Calculated properties

[r2SCAN+rVV10] ordered Sn0.375Ge0.625Se (Cm): average distance d_avg from Sn to the 3 nearest atoms = 2.772 Å, average distance d_avg from Ge to the 3 nearest atoms = 2.568 Å